With PBEsol, we obtain for a (112̄0)-oriented β-NaS surface (6.7 Å thick layer) a surface energy of 0.4 J/m2.
With PBEsol, we obtain for orthorhombic Ti₂CN in Cmmm a formation energy of -1.4 eV/atom.